Calculated properties

ωB97M-V//ωB97X-D3(BJ) predicts that the gas-phase ligand-exchange reaction SiHCl(CH<sub>3</sub>)<sub>2</sub> + Al(CH<sub>3</sub>)<sub>3</sub> → SiH(CH<sub>3</sub>)<sub>3</sub> + Al(CH<sub>3</sub>)<sub>2</sub>Cl (remark: not checked against measurements) has an enthalpy of reaction at 298 K of -65.9 kJ/mol, a Gibbs free energy of reaction at 100 °C and 1 bar of -63.1 kJ/mol, a Gibbs free energy of reaction at 200 °C and 1 bar of -62.7 kJ/mol, a Gibbs free energy of reaction at 300 °C and 1 bar of -62.2 kJ/mol and a Gibbs free energy of reaction at 400 °C and 1 bar of -61.8 kJ/mol.